Simulation summary

| Crystal | Space group | System | experiment | Theory | Remark | Result |
|---|---|---|---|---|---|---|
| monoclinic In₇GaAs₄Bi₄ | Pm, no. 6 | - | - | PET-OMAD-S (machine-learned potential) | - | cell volume per atom 32.1 Å³/atom |
| cubic Ir₃Ge | Pm-3m, no. 221 | using the Ni₃Ge cell parameters | - | MS2 | - | density of states within about 0.2 eV of the Fermi energy 0.724 states/eV per atom; average v_F 3.645 10⁵ m/s |
| Ti2MoSe2Te4 | P3m1 | - | - | r2SCAN+rVV10 | - | cell volume per atom 26.1 Å³/atom |
| rhombohedral Mg₄Pt₂PdAu | R-3m, no. 166 | - | - | HISS | - | cell volume per atom 16.1 Å³/atom |
| tetragonal Pd₈Al | I4/mmm, no. 139 | - | - | MACE-MPA-0 (machine-learned potential) | - | elastic stiffness c44 78.51 GPa; Poisson's ratio (Hill) 0.363; polycrystalline longitudinal elastic wave velocity v_l 4.471 km/s; aggregate shear-wave velocity V_S 2.071 km/s; elastic Debye temperature θ_D 280.3 K |
| Hf2Zr2NbS10 | P3m1 | +1% biaxial strain in the (0001) plane, other dimensions held | - | HSE06+D3(BJ) | - | density of states within about 0.4 eV of the Fermi energy 0.129 states/eV per atom |
| trigonal Ba₃La₆CoIr₂ | P-31m, no. 162 | - | - | r2SCAN meta-GGA | - | calculated band-gap energy 0.00 eV |
| monoclinic Y₄PSe₂Te | P2/m, no. 10 | - | - | DFT (PBEsol) | - | reflectance at 589 nm 26.35 %; refractive index at 589 nm 1.926; extinction coefficient κ (λ = 589 nm) 1.378; refractive index at 193 nm 1.831; extinction coefficient κ (λ = 193 nm) 2.123 |
| monoclinic SrRh₂SiGe | Cm, no. 8 | - | - | r2SCAN meta-GGA | - | density of states within about 0.4 eV of the Fermi energy 0.316 states/eV per atom; energy relative to the ordered I4mm structure 2.821 meV atom⁻¹ |
| trigonal BaSrSc₄O₈ | P-31m, no. 162 | - | - | DFT-LDA | - | cell volume per atom 15.8 Å³/atom |
| hexagonal NaAuSe | P6₃/mmc, no. 194 | - | - | r2SCAN meta-GGA | - | cell volume per atom 23.0 Å³/atom |
| trigonal Hf₂TaS₂Se₄ | P3m1, no. 156 | uniaxial strain ε = +0.8% along [0001] | - | MS-PBEl | - | density of states within about 0.2 eV of the Fermi energy 0.291 states/eV per atom |
| tetragonal Cd₃MnS₃Se | P4/mmm, no. 123 | - | - | PET-OMat-S (machine-learned potential) | not the ground state; without LO-TO splitting | highest Γ-point phonon frequency 234 cm⁻¹ |
| cubic Pb₂HfTiO₆ | Fm-3m, no. 225 | - | - | r2SCAN meta-GGA | - | calculated band-gap energy 2.82 eV |
| hexagonal InAl₃Se₄ | P6₃mc, no. 186 | - | - | r2SCAN+D3(BJ) | - | average electron effective mass 0.49 m_0 |
| trigonal Ni₃CuAl₂ | P3m1, no. 156 | +2.4% equibiaxial strain in (11-20), other strain components zero | - | DFT (PBEsol) | - | density of states within about 0.2 eV of the Fermi energy 0.767 states/eV per atom; strain energy per atom 15.28 meV atom⁻¹; average in-plane stress (tensile positive) 8.177 GPa |
| monoclinic Co₂Ge₃ | C2/c, no. 15 | - | - | DFT (PBEsol) | - | cell volume per atom 14.4 Å³/atom |
| RaO | F-43m | - | - | r2SCAN meta-GGA | - | bulk elastic modulus 48 GPa |
| hexagonal Zr₃Mo₃Ge₂Si | P-62m, no. 189 | - | - | MACE-MPA-0 (machine-learned potential) | - | lowest zone-center optical phonon frequency (negative if imaginary) 113.0 cm⁻¹ |
| hexagonal Y₃RhPd₂Ga₃ | P-62m, no. 189 | - | - | HSE06 hybrid DFT | - | calculated band-gap energy 0.00 eV |
| tetragonal BaCrS₂ | P4/nmm, no. 129 | - | - | DFT-LDA | - | magnetic moment 0.95 μB/atom |
| LiSiNO | Pmmn | - | - | DFT (PBEsol) | - | cell volume per atom 7.6 Å³/atom |
| tetragonal SmTi₂AlN | P4/mmm, no. 123 | - | - | PET-OMat-S (machine-learned potential) | - | bulk elastic modulus 117 GPa |
| B1 rubidium fluoride | - | uniaxial strain ε = +2% along [110] | unstrained RbF (Fm-3m): band gap 10.4 eV | HSEsol | - | calculated smallest valence-to-conduction band gap at the same k-point 7.707 eV |
| LaAs2O4I | P4/mmm | - | - | HSE06 hybrid DFT | - | density of states within about 0.2 eV of the Fermi energy 0.035 states/eV per atom |
| HfZr2PtAu2Al3 | Amm2 | -1.5% biaxial strain in the (001) plane | - | optB88-vdW | - | density of states within about 0.2 eV of the Fermi energy 0.385 states/eV per atom; strain energy per atom 6.326 meV atom⁻¹; average in-plane stress (tensile positive) -3.630 GPa |
| La2Co4SiGeN2 | Amm2 | spins ferromagnetic | - | HSE06 hybrid DFT | - | density of states within about 0.4 eV of the Fermi energy 0.335 states/eV per atom; spin polarization P close to the Fermi level -10.68 %; max. atomic spin moment m_s 1.606 Bohr magnetons |
| orthorhombic Ca₂Co₂SiN | Immm, no. 71 | - | - | r2SCAN meta-GGA | - | longest Si bond length in the first coordination shell 2.254 Å |
| Zr2VAl3 | R-3m | spins alternating (10-10) planes | - | DFT (PBEsol) | - | ρ_calc 5.043 g cm⁻³; average nearest-neighbour interatomic distance 2.768 Å |
| MoCoGaC | P-3m1 | - | - | PET-OMat-S (machine-learned potential) | - | cell volume per atom 12.0 Å³/atom |
| C6H4Br2O2S | Pc | - | - | r2SCAN+D3(BJ) | - | minimum first-shell coordination distance d_min of S 1.724 Å; longest S bond length in the first coordination shell 1.725 Å |
| NaAgI6 | P-1 | +1.5% biaxial strain in the (001) plane, other dimensions held | - | HSE06 hybrid DFT | - | average nearest-neighbour interatomic distance 2.767 Å; minimum first-shell coordination distance d_min of I 2.689 Å; longest I bond length in the first coordination shell 2.720 Å |